orthorhombic lutetium(III) selenide (Lu₂Se₃) (Immm, No. 71), (010) face, 11.0 Å film by r²SCAN => EA 3.91 eV